DFT results

Task: estimate the DFT-r2SCAN result for SnGe3O8 (Immm) (remark: without LO-TO splitting).
Answer: highest optical phonon frequency at Γ 855 cm^-1

Q: What does DFT-r2SCAN give for CdZn2In2O6 (R3m, No. 160) (remark: without LO-TO splitting)?
A: The highest optical phonon frequency at Γ is 675 cm^-1.

Task: estimate the DFT-PBEsol result for LaInGe (P3m1, No. 156) (remark: without LO-TO splitting).
Answer: highest optical phonon frequency at Γ 195 cm^-1

Q: What does MACE-MPA-0 (machine-learned potential) give for VRu5 (Cmmm) (on the lattice of VNi5) (remark: without LO-TO splitting)?
A: The highest optical phonon frequency at Γ is 355 cm^-1.

As measured, PbSe (Fm-3m) has a zone-centre TO phonon of 44 cm⁻¹ (NaCl type, 77 K).
Q: What does PET-OMat-S (machine-learned potential) give for clausthalite (PbSe) (remark: without LO-TO splitting)?
A: The highest optical phonon frequency at Γ is 25 cm^-1.

Q: What does DFT-PBEsol give for LuCoPO (P4/nmm, No. 129) (+0.75% equibiaxial strain in (001)) (remark: without LO-TO splitting)?
A: The highest optical phonon frequency at Γ is 557 cm^-1.

Q: What does DFT-PBEsol give for CuGaSnSe4 (I-4, No. 82) (lattice parameters set to CuAlSnSe4 values) (remark: without LO-TO splitting)?
A: The highest optical phonon frequency at Γ is 241 cm^-1.

Task: estimate the DFT-PBEsol result for KNa2LaI6 (R3) (remark: without LO-TO splitting).
Answer: highest optical phonon frequency at Γ 152 cm^-1